crystal & system & theory & remark & work function at an adsorbate density of 5.2 nm⁻² [eV] & adsorbate Bader charge, averaged over the adlayer, at 5.2 adsorbates/nm² [e] \\
\hline
AlF/Rh(100) & surface cell area 1.16 nm² & rev-vdW-DF2 & lies above a mixture of thinner and denser layers in rev-vdW-DF2 & 5.95 & 1.20 \\